Compound & System & Method & Remark & Q$_{Bader}$ of O (ground state) [e] & net Bader charge of the core-ionized oxygen atom, core-hole charge included [e] & max–min spread in initial-state O 1s chemical shifts among like atoms [eV] \\
\hline
hydroxylated m-ZrO$_{2}$($\bar{1}$11) at a bridging OH coverage of 4.5 nm⁻² & surface O atom (bonded to 3 Zr, and to Zr of the adsorbate; 1.0 Å below the adsorbate-free surface's top heavy atom; one of 2 alike) beside the adsorbed product of the step O-H* + O-Zr(NMe2)3* → (O)2Zr(NMe2)2* + HNMe2 (earlier: Zr(NMe2)4 binds at O-H and loses NMe2 as HNMe2), adsorbed at a surface density of 0.75 × 10¹⁴ per cm² & r2SCAN on r2SCAN+rVV10 geometries & the product may have lower forms & -1.36 & -0.84 & 0.14 \\